- wurtzite AlN (P63mc), hafnium-vacancy pair (Hf_{Al}–Va_{N}), charge +1, spin 1/2, about Cs symmetry, nucleus: N with 4 Al at 1.86 to 1.91 Å, 4.23 Å from the atom with the most spin, mean of 2 alike: HSE06 a_iso(¹⁴N) 2.15 MHz, axial part b of the ¹⁴N hyperfine interaction (A∥ = a_iso + 2b) 0.46 MHz, quadrupolar coupling constant CQ for nitrogen-14 0.28 MHz, η_EFG 0.38, Voronoi atomic spin population ρ 0.008 electrons, integrated s spin density inside the atomic PAW sphere 0.001 electrons